Simulation summary

1. Co_3 on clean RuO₂(110), unreacted with the surface: DFT (PBEsol) (remark: the same calculation in r2SCAN+rVV10 missed its lab check; rests on an intact structure that is metastable against reacting with the surface; the slab's magnetism may be an artefact) energy of the heaped or upright form less the flat-lying form 1.00 eV
2. 3-atom Rh cluster on TiN(111) terminated by a complete NH layer at the positions of the next N layer, unreacted with the surface: r2SCAN+rVV10 (remark: this method missed its lab check; rests on an intact structure that is metastable against reacting with the surface; an idealized termination) energy of the heaped or upright form less the flat-lying form -0.65 eV